Simulation summary

1. (101) surface of α-cristobalite SiO$_2$ with 4.9 Q³ silanols/nm², band of the Si-O stretch of OH bonded to Si (mixed with the motion of the slab's own bonds; the lower in wavenumber of 2 such; 3 modes per cell) at the reacting site after the step O-SiMe3* + MoO2Cl2 → O-MoO2Cl* + SiMe3Cl (earlier: SiMe3(NMe2) binds at O-H and loses NMe2 as HNMe2), simulation cell of 1.6 nm²: r²SCAN+rVV10 (remark: the product may have lower forms) average bond length for the stretching mode 1.630 Å, Cartesian interatomic force constant along the bond 26.1 eV/Å², band composition (share of the assigned motion) 71 %
2. interstitial Mn in organosilicate glass (SiCOH) with a methyl-to-Si ratio of 1, charge state 0, ground-state site in each structural model, averaged over models: r²SCAN+rVV10 on r²SCAN geometries (remark: not checked against measurements; the glass is a bond-switching model) incorporation energy with respect to bulk Mn 2.17 eV, dissolution energy with respect to a free Mn atom -1.28 eV
3. SiN(C(CH3)(NCH(CH3)2))(CH(CH3)2) adsorbed on Ni/Si-terminated NiSi(010) (axes b < a < c): rev-vdW-DF2 (remark: the surface itself rearranges) shortest N–Si bond length between adsorbate and surface 1.88 Å, shortest Si–Ni bond length between adsorbate and surface 2.33 Å, d$_{min}$(Si_ads-Si_surf) 2.36 Å, longest C-C bond length in the adsorbate 1.53 Å, maximum C-N bond length within the adsorbate 1.50 Å, nitrogen–silicon bond length in the adsorbate 1.85 Å
4. bare Re(0001), ordered monolayer of the phosphonic acid C4H11O3P (R-PO(OH)2 → RPO3H* + ½ H2, R = butyl), 5.08 molecules per nm², 1 per cell: rev-vdW-DF2 (remark: this kind of calculation missed its lab check) monolayer thickness (top atom of the uncoated surface to top atom of the molecules, excluding H) 7.5 Å
5. fluorinated anatase TiO$_2$(101) carrying 5.2 on-top (terminal) and 5.2 bridging F per square nanometre, etch step *TiF + HF(g) → *TiF-F + H (on 1 O), where F is shared with Ti (HF splitting its H-F bond), at a site with one Ti that starts bonded to O at 1.86, O at 1.93, O at 1.93, O at 1.96, O at 2.00 and F at 1.98 Å, 1.16 nm² cell: transition-state theory on HSE06-D3(BJ)//r²SCAN+rVV10 (remark: not checked against measurements) log10 of the elementary-step rate per free surface site in s⁻¹ from the gas at p = 1 Torr and T = 25 °C -25.4, log10 of the elementary-step rate per free surface site in s⁻¹ from the gas at p = 1 Torr and T = 250 °C -13.6, log10 of the elementary-step rate per free surface site in s⁻¹ from the gas at p = 1 Torr and T = 600 °C -7.2, log10 of the rate constant in s⁻¹ for reaction from the adsorbed state at 25 °C -18.8, log10 of the rate constant in s⁻¹ for reaction from the adsorbed state at 250 °C -5.9
6. hydroxylated ($\bar{1}$11) surface of monoclinic HfO$_2$ with 2.3 terminal and 2.3 bridging OH groups per nm², N atom (in C4H12NSi; bonded to 2 C and Si, and to Hf of the surface) of the adsorbed product of the step O-H* + SiH2(NEt2)2 → O-SiH2(NEt2)* + HNEt2, θ = 0.76 nm⁻²: r²SCAN ΔSCF on r²SCAN+rVV10 geometries (remark: not checked against measurements; the product may have lower forms) N 1s core-level BE shift referenced to N bonded to 2 C and Si in the isolated BDEAS precursor 0.21 eV, initial-state part of the N 1s shift (relative to N bonded to 2 C and Si in gaseous SiH2(NEt2)2) 1.49 eV, final-state (screening) part of the N 1s shift (relative to N bonded to 2 C and Si in gaseous SiH2(NEt2)2) -1.28 eV
7. the aqueous cleavage of the Si-H bond of SiH3-H by HF2⁻ with NH4⁺, 3 further explicit waters, etchant at 1 mol/L, its parts already together, associative path: DLPNO-CCSD(T)/CBS//B3LYP-D4 plus ωB97M-V/SMD solvation (remark: this method missed its lab check; the change with temperature is unreliable) log10 of the per-bond transition state theory rate in s⁻¹ at 80 °C with 1 M preformed etchant complex -0.2
8. F occupying the oxygen site in amorphous 2:1:2 In-Ga-Zn oxide, averaged over sites, E$_F$ = CBM, ½F$_2$ and ½O$_2$ references: DD-PBE0 (remark: a learned potential made the glass; not checked against measurements; some sites trap no further electrons; some of its traps are shallow in r2SCAN, and may ionise in a larger cell) ΔE$_f$ (charge -1) 0.55 eV
9. Ge, complex formed by substitutional tin and substitutional sulfur, total spin moment of 0 μB in the +2 charge state and 1 μB in the +1 charge state: HISS (remark: such values missed their lab check) E$_{em}$ for electron capture at q = +2 (vertical, if radiative) 0.49 eV, vertical optical transition energy for electron ionization at q = +1 0.57 eV, vertical emission energy for recombination of a valence band hole with the defect in charge state +1 0.50 eV, vertical excitation energy from the VBM to the defect level, initial charge state +2 0.57 eV
10. Si nitride Si-N bond cleavage by OH⁻ (SiF$_3$-N(SiH$_3$)$_2$ cluster, aqueous phase), no further explicit waters, etchant at 1 mol/L, associative path: ωB97M-V/SMD//B3LYP-D4 (remark: this method missed its lab check; with so few waters the separated reactants lie too high, so the etchant seems too reactive) electronic energy of the pre-reaction complex with respect to the separated reactants -9.4 kJ/mol, relative electronic energy of the adduct intermediate (separated reactants set to zero) -186.9 kJ/mol, E$_{elec}$(TS2, Si–N breaking and H transfer) − E$_{elec}$(separated reactants) -74.3 kJ/mol, E$_{el}$(product complex) − E$_{el}$(separated reactants) -146.4 kJ/mol
11. Ir(111) with fcc-site O at one-quarter-monolayer coverage in a (2×2) arrangement, band of the bend of IrH bonded to 9 Ir (the lower in wavenumber of 2 such; one mode per cell) at the reacting site after the step Pt(MeCp)Me3 → C9H15Pt* + H* (Pt(MeCp)Me3 dissociates at a C-H bond of the ring's methyl), simulation cell of 1.0 nm²: DFT (PBEsol) (remark: such values missed their lab check in r2SCAN+rVV10; the product may have lower forms) harmonic normal-mode frequency 446 1/cm
12. bare Cu(100), band of the rock of CH3 bonded to N (the 2nd highest in wavenumber of 4 such; one mode per cell) at the reacting site after the step SiMe3(NMe2) → SiMe3* + NMe2*, 1.0 nm² cell: r²SCAN+rVV10 (remark: such values missed their lab check in r2SCAN+rVV10; the product may have lower forms) harmonic normal-mode frequency 1138 1/cm, harmonic wavenumber ν̃ of the deuterated analogue (D instead of H) 919 1/cm
13. β-Si3N4(10-10) with 4.5 NH2 and 4.5 NH per nm², band of the antisymmetric C-H stretch of CH3 bonded to N (the 3rd highest in wavenumber of 3 such; one mode per cell) at the reacting site after the step N-H* + Hf(NMe2)4 → N-Hf(NMe2)3* + HNMe2, 1.3 nm² cell: rev-vdW-DF2 (remark: such values missed their lab check in r2SCAN+rVV10; the product may have lower forms) harmonic normal-mode frequency 2797 1/cm
14. elementary step CF$_2$C(O)CHC(CF)O* → CC(O)CHC(CF$_2$)O* + F* on the Al/Cu-terminated η2-CuAl(001) surface, with cell axes ordered b < c < a: rev-vdW-DF2 C-F separation at the saddle point for the dissociating bond 1.72 Å, magnitude of the imaginary vibrational wavenumber at the saddle point, slab kept rigid 250 1/cm, q$_{ads}$(TS), net Bader charge -3.40 e, ZPVE correction to the forward barrier height -0.02 eV
15. In-Ga-Zn oxide (amorphous, 3:2:1 metal atomic ratio), O atom (bonded to 1 Ga and 3 Zn; 3.85 Å from the defect) at interstitial H (charge +1; as a hydroxyl; nearest metals Ga at 2.2 Å, Ga at 2.4 Å, Zn at 2.5 Å, In at 3.0 Å and In at 3.0 Å): LAK on r²SCAN geometries (remark: such values missed their lab check; a learned potential made the glass) ¹⁷O quadrupole coupling C_Q (eQV_zz/h) -2.16 MHz
16. In-Ga-Zn oxide (amorphous, 3:1:1 metal atomic ratio), O atom (neighbours Ga at 1.92 Å (which has 3 O), Zn at 1.96 Å (4 O), In at 2.06 Å (5 O), In at 2.31 Å (5 O); 2.42 Å from the defect) at an O vacancy with one H 2.9 Å away (charge 0; as H on metal; the missing O was bonded to 2 In, 1 Ga and 1 Zn; the metals nearest to the vacant site are Ga at 1.6 Å, In at 2.2 Å, In at 2.3 Å, Zn at 2.4 Å and Ga at 3.2 Å): LAK on r²SCAN geometries (remark: not checked against measurements; a learned potential made the glass; the structure isn't a minimum in HSE06; it may ionize in a larger cell; this form is never the stable one in HSE06) ¹⁷O isotropic hyperfine coupling constant -66.7 MHz, principal ¹⁷O hyperfine coupling constant of smallest magnitude -53.0 MHz, ¹⁷O hyperfine principal value (intermediate in magnitude) -53.5 MHz, largest-magnitude ¹⁷O A-tensor principal component -93.5 MHz
17. gaseous ZnCl(NH2), name: amidochlorozinc: G0W0@ωB97X-D3(BJ)//ωB97X-D3(BJ) (remark: not checked against measurements) ionization energy of occupied level 2, counted from the highest, degenerate levels grouped 11.6 eV, ionization energy of occupied level 3, counted from the highest, degenerate levels grouped 12.8 eV, ionization energy of occupied level 4, counted from the highest, degenerate levels grouped 13.5 eV, ionization energy of occupied level 5, counted from the highest, degenerate levels grouped 16.1 eV, ionization energy of occupied level 6, counted from the highest, degenerate levels grouped 18.1 eV, ionization energy of occupied level 7, counted from the highest, degenerate levels grouped 18.1 eV
18. amorphous gallium zinc oxide with an atomic Ga:Zn ratio of 5:1, Zn atom (bonded to 5 O; 3.37 Å from the defect) at interstitial H (charge -1; as H on metal; nearest metals Ga at 1.6 Å, Ga at 2.7 Å, Ga at 3.2 Å, Ga at 3.2 Å and Zn at 3.4 Å): r2SCAN meta-GGA (remark: such values missed their lab check; a learned potential made the glass; usually not the lowest form at this charge; includes a lasting rearrangement of the glass) ⁶⁷Zn quadrupole coupling constant (C_Q) 19.5 MHz, asymmetry parameter η of the electric field gradient tensor 0.86
19. SiO2 on Si0.75Ge0.25(001) strained to Si, Si dangling bond (backed by two Si and one Ge, a model of the Pb1 centre) near the interface, 1.0 Å into the Si0.75Ge0.25 from interface 1, total charge 0, reaction: Si• + H2S → Si-SH + H: RPBE (remark: one path at one site in one model; an end point may not be fully relaxed; not checked against measurements) forward reaction barrier 1.84 eV
20. the first transition state in the aqueous cleavage of the Si-O bond of Si(OH)-O at a corner of the cube Si8O12, whose other corners bear H (a cluster model of SiO2) by F⁻, 3 further explicit waters, etchant at 1 mol/L, associative path; at this point: Si-F forms: B3LYP-D4/C-PCM silicon–oxygen separation along the bond to the leaving group 1.638 Å, imaginary frequency magnitude 174 1/cm, internuclear distance of the nascent Si–F bond 2.220 Å, ∠(incoming group···central atom–leaving group) 83 degrees
21. amorphous InGaZnO4 with 6.9 OH per nm², reaction O-H* + InMe2(dmp) → O-InMe(dmp)* + CH4 (first ligand exchange; dmp = 3-dimethylaminopropyl), 1.16 nm² cell: r²SCAN+rVV10 (remark: not checked against measurements; one patch of a glass that a learned potential made) ΔE$_{rxn}$ (separated reactants → separated products) -2.08 eV, reaction energy from isolated reactants to adsorbed products (before desorption) -2.38 eV, desorption energy of the gas-phase product 0.31 eV
22. alpha-Al$_2$O$_3$, sodium substituting for aluminum, charge state +1, total spin 3/2, approximate point group C3: DD-PBE0 on HSE06 geometries (remark: the ground state is unsure) summed spin population Σρ(Al) -0.05 electrons, summed spin population Σρ(Na) 0.04 electrons, summed spin population Σρ(O) 3.00 electrons
23. GaAs, complex formed by tin substituting for gallium and magnesium substituting for gallium, energetically preferred configuration in each charge state: DD-r²SCAN relaxation volume in charge state 0 18.2 Å^3, biaxial strain coefficient of the defect formation energy ((001) plane, tensile positive), lowest value over all orientations, charge state 0 -99 meV/%, biaxial strain coefficient of the defect formation energy ((001) plane, tensile positive), highest value over all orientations, charge state 0 -95 meV/%, dE_f/dε for uniaxial stress ∥ [110] (ε > 0 in tension, q = 0, min. over orientations) -50 meV/%, strain derivative of the defect formation energy for uniaxial stress along [110] (tensile strain positive), charge state 0, maximum over defect orientations -44 meV/%
24. tetragonal SrTiO3 in I4/mcm, Co on Ti's site, charge 0, spin 1/2, about C1 symmetry, nucleus: O with 1 Co at 1.82 Å, 1 Ti at 2.16 Å and 4 Sr at 2.67 to 2.74 Å, 1.82 Å from the atom with the most spin: HSE06 hybrid DFT (remark: some of the distortion may be the host's own) ¹⁷O principal hyperfine coupling constant (smallest in magnitude) 0.20 MHz, ¹⁷O principal hyperfine coupling constant (middle by magnitude) 19.4 MHz, ¹⁷O principal hyperfine coupling constant (largest in magnitude) -40.6 MHz, A$_{iso}$^core(¹⁷O) 4.89 MHz